According to HISS, a Si dangling bond (backed by two O and one Si) near the interface of SiO2 on Si0.75Ge0.25(110) strained to Si (1.4 Å into the amorphous SiO2 from interface 1, total charge 0, reaction: Si-H + HF → Si-F + H2) (remark: one path at one site in one model; the products have a lower arrangement; not checked against measurements) has a FS energy vs. lone neutral passivated center and HF(g) of -0.85 eV.